Computed values

1. In4AlN5 (I-4m2), (100) surface, 5.1 Å film: HSE06 hybrid DFT (remark: doubtful: the cells may differ in a second way, such as a distortion that only some of them made, so their differences needn't come from the stated change) theoretical band gap E_g 1.3 eV